compound	space group	functional	E_f [eV/atom]
Ti16N21	C2/m	r2SCAN meta-GGA	-1.65
zirconium osmium telluride Zr5OsTe3	Pnma, no. 62	r2SCAN meta-GGA	-0.72